DFT results

## CdBe3Te4 (P-4m2, #115)
r2SCAN with spin-orbit coupling results
Rashba character of the spin texture around the conduction band minimum in r²SCAN: 0.00 %
r²SCAN single-axis weight of the spin polarisation at the bottom of the conduction band: 50 %
r2SCAN overall share of conduction-band-edge spins along a single axis: 50 %
valley splitting at the valence band maximum (r2SCAN): 0.000 meV